Computed values

With r²SCAN, we obtain for GaSb in F-43m (in tension along [110], other stresses relaxed) a separation of the gallium–antimony neighbours most extended by the load at 22.5% applied tensile strain of 2.899 Å, a separation of the gallium–antimony neighbours most extended by the load at 25% applied tensile strain of 2.922 Å and a separation of the gallium–antimony neighbours most extended by the load at 27.5% applied tensile strain of 2.941 Å.